Computed values

perturbation theory (r2SCAN) gives Be₂Si₂As₃P (C2) an ε_∞ used in AMSET of 9.4. perturbation theory (r2SCAN) predicts that Y3Au3Sb4 (I-43d) (temperature: 600, bands: hse06, carriers: holes, doping: 19) has an ε_∞ used in AMSET of 22.4. perturbation theory (r2SCAN) predicts that CuCdAuSiTe₄ (Pc) has an ε_∞ used in AMSET of 11.0. perturbation theory (r2SCAN) predicts that Mg2As2Te2Se3 (P-3m1) (temperature: 600, bands: hse06, carriers: electrons, doping: 19) has an ε_∞ used in AMSET of 14.9. perturbation theory (r2SCAN) gives BaCu₂GeTe₄ (P3₁21) (temperature: 600, bands: hse06, carriers: electrons, doping: 19) an ε_∞ used in AMSET of 11.3. perturbation theory (r2SCAN) predicts that LaOSe (I4₁/acd) (temperature: 900, bands: hse06, carriers: electrons, doping: 19) has an ε_∞ used in AMSET of 6.6. perturbation theory (r2SCAN) predicts that cubic antiperovskite Sr₃BiN (temperature: 900, bands: hse06, carriers: holes, doping: 19) has an ε_∞ used in AMSET of 9.3. perturbation theory (r2SCAN) predicts that Sn3Te2Se (Pnma) (temperature: 900, bands: hse06, carriers: holes, doping: 19) has an ε_∞ used in AMSET of 18.8. perturbation theory (r2SCAN) gives CuAuAl2Te4 (I-42m) (temperature: 600, bands: hse06, carriers: electrons, doping: 19) an ε_∞ used in AMSET of 9.4. perturbation theory (r2SCAN) predicts that MgAs₂Te₂Se₂ (R3̄m) (temperature: 300, bands: hse06, carriers: electrons, doping: 19) has an ε_∞ used in AMSET of 16.8. perturbation theory (r2SCAN) gives Ge2Te3 (P1) an ε_∞ used in AMSET of 8.5. perturbation theory (r2SCAN) predicts that BaCa₃Se₄ (R3̄m) (temperature: 300, bands: hse06, carriers: holes, doping: 19) has an ε_∞ used in AMSET of 5.1. perturbation theory (r2SCAN) predicts that BiInSe₃ (R3m) has an ε_∞ used in AMSET of 12.0. perturbation theory (r2SCAN) gives Ca4SbBr5 (Cmmm) (temperature: 300, bands: hse06, carriers: holes, doping: 19) an ε_∞ used in AMSET of 4.0. perturbation theory (r2SCAN) gives TlW3Re3Se8 (R3) (temperature: 900, bands: hse06, carriers: electrons, doping: 19) an ε_∞ used in AMSET of 12.5. perturbation theory (r2SCAN) gives LuWB₄ (Pbam) (temperature: 600, bands: hse06, carriers: holes, doping: 19) an ε_∞ used in AMSET of 30.0. perturbation theory (r2SCAN) gives ZnSiAsP (I2₁2₁2₁) an ε_∞ used in AMSET of 10.2. perturbation theory (r2SCAN) gives Ag₂InGaTe₄ (I4̄) (temperature: 900, bands: hse06, carriers: electrons, doping: 19) an ε_∞ used in AMSET of 9.8. perturbation theory (r2SCAN) predicts that Cu₂HfTe₃ (C2/m) (temperature: 600, bands: hse06, carriers: holes, doping: 19) has an ε_∞ used in AMSET of 14.6. perturbation theory (r2SCAN) predicts that CdZn₃Sb₈ (P2₁) (temperature: 600, bands: hse06, carriers: electrons, doping: 19) has an ε_∞ used in AMSET of 12.8. perturbation theory (r2SCAN) gives LiTiRhSi (F4̄3m) (temperature: 900, bands: hse06, carriers: holes, doping: 19) an ε_∞ used in AMSET of 17.8. perturbation theory (r2SCAN) predicts that Sb₂Te₃ (P3̄m1) (temperature: 300, bands: hse06, carriers: holes, doping: 19) has an ε_∞ used in AMSET of 29.4. perturbation theory (r2SCAN) gives PdGeS (P2₁3) (temperature: 600, bands: hse06, carriers: holes, doping: 19) an ε_∞ used in AMSET of 24.9. perturbation theory (r2SCAN) gives Cu3TiTe3I (R3m) (temperature: 300, bands: hse06, carriers: electrons, doping: 19) an ε_∞ used in AMSET of 8.5. perturbation theory (r2SCAN) predicts that PaCoGe (F4̄3m) (temperature: 900, bands: hse06, carriers: holes, doping: 19) has an ε_∞ used in AMSET of 28.9. perturbation theory (r2SCAN) predicts that Ag₂CuTaTe₄ (P4̄2m) (temperature: 600, bands: hse06, carriers: electrons, doping: 19) has an ε_∞ used in AMSET of 7.0. perturbation theory (r2SCAN) predicts that CdSb₂ (I4₁22) (temperature: 600, bands: hse06, carriers: electrons, doping: 19) has an ε_∞ used in AMSET of 18.4. perturbation theory (r2SCAN) predicts that SrO₂ (Cmce) (temperature: 600, bands: hse06, carriers: electrons, doping: 21) has an ε_∞ used in AMSET of 3.1. perturbation theory (r2SCAN) predicts that pyrite-type MgTe₂ (temperature: 600, bands: hse06, carriers: holes, doping: 19) has an ε_∞ used in AMSET of 8.8. perturbation theory (r2SCAN) predicts that AgTe7 (C2) (temperature: 600, bands: hse06, carriers: electrons, doping: 19) has an ε_∞ used in AMSET of 26.6. perturbation theory (r2SCAN) gives Cu₂HgSiTe₄ (I4̄) (temperature: 600, bands: hse06, carriers: electrons, doping: 19) an ε_∞ used in AMSET of 13.2. perturbation theory (r2SCAN) predicts that Cs₄CdGa₁₂Sb₆P₄ (I4̄3m) (temperature: 900, bands: hse06, carriers: electrons, doping: 19) has an ε_∞ used in AMSET of 14.3.